Task: estimate the HSE06 hybrid DFT result for orthorhombic Nb3B4 in Immm.
Answer: electronic DOS in a window of about ±0.2 eV centered on the Fermi energy 0.238 states/eV per atom